Compound & Symmetry & Method & min. optical phonon freq. at Γ (imag. as negative) [cm^-1] \\
\hline
Cu₂Si₄VZr & P4mm & r²SCAN & 140.3 \\
PrSeCl & P4/nmm & SevenNet-0 (machine-learned potential) & 47.89 \\